First-principles data

According to DFT-HSE06, CaCu4P2 (P42/mnm) has an electronic density of states near the Fermi level (within about 0.4 eV) of 0.107 states/eV per atom.
According to rev-vdW-DF2, Cr3Zn (Cmmm) (lattice parameters set to Cr3Cu values) has an electronic density of states near the Fermi level (within about 0.2 eV) of 0.662 states/eV per atom and a Fermi velocity averaged over the Fermi surface of 3.737 10⁵ m/s.
At the SevenNet-l3i5 (machine-learned potential) level, KInF3 (R-3) (remark: without LO-TO splitting) shows a top zone-centre optical mode of 426 cm⁻¹.
According to DFT-HSE06, indium vanadate (InVO4) (I41/a) (shear strain of +4.5% between the [100] and [001] directions) has a computed minimum vertical band gap of 3.360 eV, an energy difference ΔE with respect to the unstrained lattice of 1.983 meV per atom and a stress in shear of 1.294 GPa.